Computed values

Within DFT-PBEsol, orthorhombic ordered Hf<sub>0.25</sub>Zr<sub>0.75</sub>Si<sub>2</sub> (Amm2) is found to have a calculated E<sub>g</sub> of 0.00 eV. Within PET-OMat-S (machine-learned potential), hexagonal TiTa<sub>8</sub>AlC<sub>6</sub> (P-6m2) (-1% uniaxial strain along [11-20]) is found to have a strain energy per atom of 1.338 meV atom⁻¹ and a uniaxial tensile stress (negative in compression) of -3.375 GPa.